formula	system	theory	remark	calculated mean energy of the Ge s level in the gap (above the valence band edge) [eV]	calculated bottom of the Ge s level in the gap (above the valence band edge) [eV]	calculated top of the Ge s level in the gap (above the valence band edge) [eV]	filling of the Ge s level in the gap [%]	share on Ge of the Ge s level in the gap [%]
MgZnO2 (Pmc21) with Ge on 3.12% of the Mg sites (6.6×10²⁰ cm⁻³)	ordered alloy, periodic array of neutral dopants, at the undoped r2SCAN lattice, no spin-orbit coupling	r2SCAN	not checked against measurements	1.45	1.37	1.47	100	28